First-principles data

LDA run on Ru4IrPtNi2Al8 in Fmm2 finished: density of states within about 0.4 eV of the Fermi energy = 0.293 states/eV per atom
PET-MAD-S 1.6 (machine-learned potential) run on orthorhombic AgTlK₂H₄ in Imm2 finished: bulk modulus K = 23 GPa